Calculated properties

r²SCAN gives the defect pair of platinum and off-center carbon, each replacing one nickel atom, in NiSi [Pnma] (MnP-type structure, 96-site supercell, pair separation 3.28 Å, ideal site separation 2.65 Å, 1 shared host neighbour(s), C coordinated by 4 Si and 1 Ni) a d_min(C-Si) of 1.89 Å and a displacement of C from the ideal lattice site of 0.94 Å.